Calculated properties

We ran r2SCAN, for the best-conducting or the mean polarisation on L12 YAl₃ (wavelength: 555, thickness: 10) (remark: above a zero of ε1 at 1.06 eV that is too damped to count) and found that its lowest plasmon energy (best-conducting or mean polarization) is 14.89 eV.